First-principles data

Within r2SCAN+rVV10 with HSE06 band edges, the P interstitial (P_i) in triclinic ordered GeSe0.25S0.75 (P-1) (alloy with an ordered atomic arrangement) (remark: a lower state may be missing) is found to have an E(-/+) - E_VBM of 0.19 eV and an E_CBM - E(-/+) of 1.43 eV. A C atom (in C2H6N; bonded to 3 H and N; one of 2 alike) of reacted W(NtBu)2(NMe2)2 (split into C10H24N3W (on Mo) and C2H6N (on Mo)) on clean (110) surface of molybdenum (adsorbed at an areal density of 0.65/nm²) was studied in RPBE ΔSCF on r2SCAN+rVV10 geometries (remark: not checked against measurements; other products may be lower), where its core-level C 1s binding-energy shift (relative to C bonded to 3 H and N in gaseous W(NtBu)2(NMe2)2, after adding the adsorbate-free surface's work function) equals -0.89 eV. The N interstitial (N_i) in cubic ordered Mg0.75Cd0.25Te (P-43m) (ordered compound, μ_i set to the pure elements) was studied in r2SCAN+rVV10 with HSE06 band edges (remark: a lower state may be missing; not checked against measurements), where its formation energy for E_F in the middle of the band gap equals 2.72 eV and its defect charge state q (E_F at midgap) equals -1 e. Mo randomly substituted for Cu in cubic Cu (Fm-3m) (5.8 per 100 host sites, ferromagnetic initial configuration) was studied in PBEsol (remark: relaxed without spin), where its r.m.s. atomic displacement √⟨u²⟩ relative to the lattice sites equals 0.06 Å and its peak principal strain w.r.t. the perfect crystal of equal volume, any cell, error up to 2 percentage points equals 0.5 %. An O atom (of a hydroxyl; neighbours Ga at 1.94 Å (which has 4 O), In at 2.28 Å (6 O), In at 2.40 Å (4 O); H at 1.004 Å; 1.0 Å from the defect) at interstitial H (charge -1; as a hydroxyl; nearest metals Ga at 2.3 Å, Ga at 2.6 Å, In at 2.6 Å, Ga at 2.6 Å and In at 2.7 Å) in amorphous In-Ga oxide (In:Ga = 1:1) was studied in LAK on r2SCAN geometries (remark: such values missed their lab check; a learned potential made the glass; metals trap two of the electrons, and in HSE06 such forms are almost never as stable as charge +1; includes a lasting rearrangement of the glass; the sign means little, as η is near 1), where its ¹⁷O NMR quadrupolar coupling parameter C_Q equals -4.35 MHz and its asymmetry η_Q of the quadrupole coupling tensor equals 0.81. Within r2SCAN, an O atom (bonded to 2 In, 1 Ga and 1 Zn; 3.25 Å from the defect) at an O vacancy with one H 2.9 Å away (charge -1; as H on metal; the missing O was bonded to 2 In and 2 Ga; the metals nearest to the vacant site are Zn at 0.9 Å, In at 2.2 Å, In at 2.4 Å, Ga at 2.6 Å and Zn at 3.4 Å) in amorphous In-Ga-Zn oxide (In:Ga:Zn = 2:3:1) (remark: not checked against measurements; a learned potential made the glass; metals trap two of the electrons, and in HSE06 such forms are almost never as stable as charge +1; without the cell's charged background, about 0.2 eV higher per unit of positive charge; with the core hole its sign may differ) is found to have an O 1s BE shift (initial state only) vs. mean O BE of the defect-free film of 0.07 eV and an initial-state contribution to the O 1s binding energy shift, referenced to the same atom with no defect present of -0.57 eV. Within HISS + one-dimensional multiphonon theory with HSE06 coupling, a Cr atom occupying a Sn lattice site (Cr_Sn) in cassiterite (SnO2) (total magnetic moment 1 μB for q = +1 and 2 μB for q = 0) (remark: the spin is unsure; other routes probably dominate; such values missed their lab check badly, and real capture can be far faster) is found to have a direct nonradiative multiphonon hole capture cross section at T = 300 K, initial charge state 0 of 1.1e-18 cm². the reaction Si3H8* → SiH3SiH2* + SiH3* on Co/Si-terminated CoSi(100) precovered with 0.6 iPr-dad per nm² (1.56 nm² cell, iPr-dad: 1,4-diisopropyl-1,4-diazabutadiene) was studied in harmonic transition-state theory on optB88-vdW//rev-vdW-DF2 (remark: the same calculation in rev-vdW-DF2 missed its lab check on clean surfaces' barriers; an adsorbate has partly split; an adsorbed state may be short-lived; it may split as it lands), where its base-10 logarithm of the forward reaction rate constant in s⁻¹ at 200 °C equals 8.8, its base-10 logarithm of the forward reaction rate constant in s⁻¹ at 300 °C equals 9.5 and its base-10 logarithm of the forward reaction rate constant in s⁻¹ at 400 °C equals 10.0. Within LAK on r2SCAN geometries, a Zn atom (bonded to 4 O; 3.85 Å from the defect) at an O vacancy with one H 2.2 Å away (charge -1; as H on metal; the missing O was bonded to 4 Zn; the metals nearest to the vacant site are Zn at 1.6 Å, Zn at 1.6 Å, Zn at 1.9 Å, Zn at 2.3 Å and Zn at 3.4 Å) in amorphous In-Zn mixed oxide with a molar In-to-Zn ratio of 1:5 (remark: such values missed their lab check; a learned potential made the glass; it may ionize in a larger cell; metals trap two of the electrons, and in HSE06 such forms are almost never as stable as charge +1) is found to have a ⁶⁷Zn quadrupole coupling C_Q (eQV_zz/h) of 26.0 MHz. An O atom (bonded to 1 In and 2 Zn; 3.20 Å from the defect) at an O vacancy holding one H (charge -1; as H on metal; the missing O was bonded to 1 Ga and 3 Zn; nearest metals Ga at 1.8 Å, Zn at 1.9 Å, Zn at 2.5 Å, Zn at 2.9 Å and Zn at 3.3 Å) in amorphous In-Ga-Zn oxide (In:Ga:Zn = 2:1:3) was studied in HSE06 on r2SCAN geometries (remark: such values missed their lab check; a learned potential made the glass; it may ionize in a larger cell; metals trap two of the electrons, and in HSE06 such forms are almost never as stable as charge +1), where its ¹⁷O NMR quadrupolar coupling parameter C_Q equals 5.61 MHz. Within rev-vdW-DF2, the reaction Hf(MeCp)2(NH3)* → Hf(MeCp)(NH3)* + (MeCp)* on Hf/N-terminated HfN(100) (remark: this method missed its lab check) is found to have a transition-state energy relative to the adsorbed reactant of 0.60 eV. Within r2SCAN, orthorhombic Ni2Si (Pnma) (structure type Co2Si, lattice parameters b < a < c, [001] tensile test under uniaxial stress conditions) is found to have a true tensile stress σ at ε = 1% of 2.41 GPa, a true tensile stress σ at ε = 2.5% of 5.64 GPa, a true tensile stress σ at ε = 5% of 9.67 GPa, a true tensile stress σ at ε = 7.5% of 12.2 GPa, a true tensile stress σ at ε = 10% of 13.4 GPa and a true tensile stress σ at ε = 12.5% of 14.0 GPa.